## PbCd₂SeTe₂ (010) surface (Cm, #8), 6.8 Å film
HSE results
calculated smallest valence-to-conduction band gap at the same k-point: 2.061 eV

## 6R-TaS2 (R3m)
vdW-DF2 results
average DOS within approximately ±0.4 eV of the Fermi level: 0.546 states/eV per atom

## Fr₂MgF₄ (100) surface (I4/mmm, #139), 8.4 Å film
HISS results
E_vac − E_VBM: 8.1 eV

## La4Pd2Sn5 (C2/m), (110) surface, 8.6 Å film
r²SCAN results
average DOS within approximately ±0.2 eV of the Fermi level: 0.578 states/eV per atom

## Fe₂Al (110) surface (I4₁/amd, #141), 5.0 Å film
r²SCAN results
mean nearest-neighbour (NN) spacing: 2.442 angstrom
film thickness t from the outermost nuclear positions: 4.157 angstrom
minimum nearest-neighbour distance: 2.313 angstrom

## WTeO6 (R-3)
DD-PBE0 results
optical transition energy (median): 6.957 eV

## CoPdAu₂In (P3m1, #156)
r²SCAN results
average DOS within approximately ±0.4 eV of the Fermi level: 0.464 states/eV per atom
maximum site-projected spin moment: 2.142 Bohr magnetons

## Al₂GeSiO₇ (Cc, #9), Ge_Si⁰, 44-atom cell, from the pure elements
MS-B86bl results
remark: doubtful: it includes the strain energy of another functional's geometry
ΔE_f: 3.5 eV